| formula | system | method | remark | result |
|---|---|---|---|---|
| Si(110), with one H on each top Si atom | etch step (*Si)(*SiH)2SiF + H2O(g) → (*Si)(*SiH)SiF(OH) + *SiH2 (H2O breaking the Si-Si chain bond), 1.25 nm² cell | transition-state theory on r²SCAN+rVV10 | this method missed its lab check on barriers | log10 of the elementary-step rate per free surface site in s⁻¹ from the gas at p = 1 Torr and T = 25 °C -23.0; log10 of the elementary-step rate per free surface site in s⁻¹ from the gas at p = 1 Torr and T = 250 °C -12.1; log10 of the elementary-step rate per free surface site in s⁻¹ from the gas at p = 1 Torr and T = 600 °C -6.2; log10 of the elementary-step rate constant in s⁻¹ from the adsorbed state at T = 25 °C -17.5; log10 of the elementary-step rate constant in s⁻¹ from the adsorbed state at T = 250 °C -5.5 |
| amorphous SiO₂ surface bearing 4.1 OH per square nanometer | etch step (*O)2SiF2 + MeOH(g) → (*O)SiF2(OCH3) + *OH (MeOH breaking the Si-O back bond; once the site has reacted with 1 HF), Si site with initial bond lengths Si-F 1.57, 1.58 Å and Si-O 1.59, 1.61 Å, breaking the 1.61 Å bond, 1.45 nm² cell | transition-state theory on RPBE//r²SCAN+rVV10 | r2SCAN+rVV10 missed its lab check on barriers; a higher saddle may lie on the way; one patch of a glass that a learned potential made; one site of one small amorphous model; the surface is metastable, as it has a lower form | log10 of the elementary-step rate per free surface site in s⁻¹ from the gas at p = 1 Torr and T = 250 °C -11.1; log10 of the elementary-step rate per free surface site in s⁻¹ from the gas at p = 1 Torr and T = 600 °C -5.9; log10 of the elementary-step rate constant in s⁻¹ from the adsorbed state at T = 25 °C -15.0; log10 of the elementary-step rate constant in s⁻¹ from the adsorbed state at T = 250 °C -3.5; log10 of the elementary-step rate constant in s⁻¹ from the adsorbed state at T = 600 °C 2.6 |